Ge3≡Ge• dangling bond near the SiO2/Ge(001) interface, 1.1 Å into the Ge from interface 2, total charge 0, reaction: Ge• + HF → Ge-F + H by RPBE (remark: one path at one site in one model; not checked against measurements) => energy of the final state relative to the initial state 2.08 eV
a single Co adatom on Pt(111) under 3% of biaxial compression by transition-state theory on RPBE with r²SCAN+rVV10's prefactor (remark: not checked against measurements) => rate constant k_hop(25 °C) per path, easiest direction 4.5e+09 s⁻¹, rate constant k_hop(100 °C) per path, easiest direction 1.6e+10 s⁻¹, rate constant k_hop(250 °C) per path, easiest direction 6.8e+10 s⁻¹
N3≡Si• + SH near the polar-face Si3N4/GaN interface, 1.0 Å inside the a-Si3N4 layer, measured from interface 2 with the N-face (000-1) of GaN by r2SCAN meta-GGA (remark: one site in one model; the site was built around H, so may be tight; a lower structure may be missing; a nearby site is lower; a lower state of another sort isn't counted; not checked against measurements) => dissociation energy into the defect plus a free SH radical (positive if bound), charge +1 conserved 0.90 eV
Mo3Si (space group Pm-3n), single additional Ti atom, Mo-site kick-out, with the displaced Mo kept in the cell by r2SCAN meta-GGA => net Bader charge of titanium 1.25 e, atomic magnetic moment of titanium 0 μB, V_rel 26.3 Å³, d_min(Ti-Mo) 2.46 Å, d_min(Ti-Si) 2.69 Å
Mg migration along the Σ5 (310)[001] symmetric tilt grain boundary in fcc Cu by r2SCAN meta-GGA (remark: this method missed its lab check) => energy of substitutional Mg relative to the lowest-energy Mg configuration there 0.00 eV, energy of the Mg–vacancy complex on Cu sites above the most stable Mg configuration there 0.48 eV, energy penalty for Mg as an interstitial or interstitialcy relative to its most stable state there 0.24 eV
Au (space group Fm-3m), Si diffusion via vacancies, occupying the Au lattice site, associated with a missing Au atom by PBEsol on r²SCAN geometries (remark: not checked against measurements; the host rearranges differently round the pair and the lone vacancy) => vacancy–solute binding energy, positive for attraction -0.05 eV
aqueous oxidation of the Si-Si bond of SiF3-SiF3 (a cluster model of silicon) by peracetic acid, microsolvated by 3 additional H2O, c(etchant) = 1 mol/L, oxidation in multiple steps by PBE0-D3(BJ)/SMD//B3LYP-D4 (remark: this method missed its lab check) => largest free energy barrier at 25 °C measured from the reactants or any preceding on- or off-pathway minimum 25.0 kJ mol⁻¹, log₁₀(k_TST/s⁻¹) per bond (25 °C, [etchant] = 1 M) 8.4
one Ti atom on free-standing monolayer 1T-ZrS2 with two S vacancies, one in each face and as close as they can be by rev-vdW-DF2 on r²SCAN+rVV10 geometries (remark: the same calculation in r2SCAN+rVV10 missed its lab check; includes a lasting relaxation of the sheet; the empty opening is metastable) => transition-state energy for passing through the sheet, relative to an adatom on the pristine sheet 1.20 eV